(0001) Y2Zn17 surface [R-3m, no. 166]; RPBE (remark: relaxed again to a volume 8% larger than its try's); ΔE_ads(OH) at the RPBE level -0.95 eV; E_ads(Cl) from RPBE -1.57 eV; DFT-RPBE adsorption energy of atomic chlorine minus that of OH -0.62 eV